DFT results

vdW-DF-cx gives Cs4RhO4 (space group C2/m) a magnetic moment per atom of 0.33 μB/atom.

MS-B86bl predicts that YBr3 (space group R-3) has a calculated direct gap E_g,dir of 4.525 eV.

HSE06 hybrid DFT predicts that orthorhombic InAl4P4As(100) surface (space group Imm2, No. 44) (7.9 Å slab) has a specific surface energy of 0.85 J/m2.

PBEsol+D3(BJ) gives the (100) facet of orthorhombic ZnP2 (zinc diphosphide) (space group Pna2_1, No. 33) (13.8 Å slab) a calculated band-gap energy of 1.36 eV. Experimentally, bulk ZnP2 (β, monoclinic) has a band gap of 1.6 eV (single crystal, exciton series limit, exciton absorption series).

r2SCAN+SOC gives a neutral missing Nb atom (V_Nb) (site 2 of 4) in orthorhombic Nb3As2P (space group Imm2, No. 44) (vs. pure elements, 36 atoms/cell) (remark: doubtful: it includes the strain energy of another functional's geometry) a formation energy E_f of 4.36 eV.

HSE06 hybrid DFT gives a neutral As-on-S antisite defect (As_S) (site 1 of 2) in triclinic Y6BiAs2S3 (space group P-1, No. 2) (vs. pure elements, 36 atoms/cell) (remark: doubtful: it includes the strain energy of another functional's geometry) a formation energy E_f of 0.64 eV.

DFT (PBEsol) predicts that P at the S position (P_S) (site 1 of 4) in rhombohedral Zn7S4Se3 (space group R3m, No. 160) (8.33% P-doped) has a calculated widest band gap in the vicinity of the Fermi level of 1.451 eV and a calculated occupied-unoccupied gap of 0.000 eV.

MS1 gives orthorhombic Mg2MnGaN4 (space group Pmn2_1, No. 31) an average electron effective mass of 0.98 mₑ.

HSE06 hybrid DFT predicts that orthorhombic Au3SbBi2 (space group Cmcm, No. 63) has a calculated band-gap energy of 0.00 eV.

r2SCAN meta-GGA gives a (010) film of LaIrAl (about 8 Å thick (on the ordered crystal's own axes)) a calculated band-gap energy of 0.00 eV.

HISS gives a (100) thin film of CaAl2Se4 (roughly 7 angstroms thick, using the ordered phase's crystallographic axes, outermost selenium atoms replaced by tellurium) an E_vac − E_CBM of 3.07 eV.

HSE06 hybrid DFT gives O at the S position (O_S) in monoclinic RaS2 (space group C2/c, No. 15) (1 out of 16) a substitution energy E_sub of -0.30 eV.

HSE06 hybrid DFT predicts that the (10-10) facet of hexagonal CsMnBr3 (cesium manganese bromide) (space group P6_3/mmc, No. 194) (19.6 Å slab) (remark: not the ground state) has a highest spin magnetic moment among all atomic sites of 4.656 Bohr magnetons.

DFT (PBEsol) predicts that rhombohedral In2Ga3PSb4 (space group R3m, No. 160) has a bulk modulus of 50 GPa.

DFT (PBEsol) gives Sb at the Co position (Sb_Co) in monoclinic CoB2O4 (cobalt metaborate) (space group C2/c, No. 15) (12.5% Sb-doped) (remark: not the ground state) a total magnetic moment per cell of 20 Bohr magnetons and a highest spin magnetic moment among all atomic sites of 2.555 Bohr magnetons.

SevenNet-0 (machine-learned potential) gives HfNbMn2 (space group Fm-3m) an arithmetic mean of the Voigt and Reuss shear moduli of 17.19 GPa, a Young's modulus (Voigt–Reuss–Hill average) of 50.05 GPa, an elastic tensor component C11 of 289.3 GPa, an elastic tensor component C12 of 140.3 GPa, an elastic tensor component C44 of 2.05 GPa and a ν_VRH of 0.456.

DFT (PBEsol) gives monoclinic Cs4Rb4ZnHgBi4 (space group C2/m, No. 12) a bulk modulus of 10 GPa.

DFT (PBEsol) gives TaTiMoPt (space group I4/mmm) an enthalpy of formation of -0.51 eV/atom.

SOGGA gives a neutral Zn-on-Al antisite in Zn3Al (space group P4/mmm) (32-atom cell, Al-rich) (remark: doubtful) a formation energy E_f of -0.11 eV.

MS-PBEl gives Ge at the Al position (Ge_Al) in tetragonal Ta3Ru4Al (space group P4/mmm, No. 123) (1 out of 4) a density of states within about 0.4 eV of the Fermi energy of 0.542 states/eV per atom.

r2SCAN+D3(BJ) gives a sheet of Ga6Se5S (space group Cm) (1 layer) (remark: doubtful) a valence band maximum below the vacuum level of 6.13 eV.

rev-vdW-DF2 predicts that monoclinic In5Ga3S8 (space group Cm, No. 8) has a cell volume per atom of 24.6 Å³/atom.

r2SCAN meta-GGA gives tetragonal MgAg2SiS4(100) surface (space group I-42m, No. 121) (8.2 Å slab) an E_vac − E_CBM of 4.75 eV.

HISS predicts that trigonal TiWP2 (space group P-3m1, No. 164) has a density of states within about 0.4 eV of the Fermi energy of 0.305 states/eV per atom.

r2SCAN meta-GGA gives trigonal PtAg2(10-11) surface (space group P-3m1, No. 164) (9.2 Å slab) an average distance from each atom to its closest neighbor of 2.755 Å, a geometric slab thickness excluding atomic radii of 8.527 Å and a minimum distance between any two atoms of 2.680 Å.

SevenNet-l3i5 (machine-learned potential) predicts that Au at the Fe position (Au_Fe) (next to 4 Co and 4 Fe) in trigonal Fe7Co2 (space group P-3m1, No. 164) (1 out of 28) has a substitution energy E_sub of 0.22 eV.

vdW-DF3-opt1 predicts that Ti8Nb (space group I4/mmm) (remark: doubtful: it includes the strain energy of another functional's geometry) has an enthalpy of formation of 0.08 eV/atom.

HSEsol gives a nanosheet of rhombohedral Mo4Se7S (space group R3m, No. 160) (2-layer slab) (remark: doubtful) an E_vac − E_CBM of 3.72 eV.

HSE06 hybrid DFT gives trigonal Sr2NiF6 (space group P-3m1, No. 164) a calculated density of 5.005 g/cm³, an average distance from each atom to its closest neighbor of 2.125 Å, a lattice parameter along the a axis of 5.650 Å, a unit-cell edge length c of 4.175 Å and a mean Sr–neighbor distance (12 nearest neighbors) of 2.709 Å.

PET-MAD-S 1.6 (machine-learned potential) gives Ca2IrPdZn (space group Imm2) a bulk modulus of 77 GPa.

GAM predicts that a neutral Se vacancy in a sheet of Ta2MoS5Se (36-atom cell, from the pure elements) (remark: doubtful: it includes the strain energy of another functional's geometry) has a formation energy E_f of 1.07 eV.

r2SCAN meta-GGA gives a neutral missing N atom (V_N) (next to 1 Mg and 3 Sc) in tetragonal MgSc6SnN8 (space group P-42m, No. 111) (vs. pure elements, 32 atoms/cell) a formation energy E_f of 4.23 eV.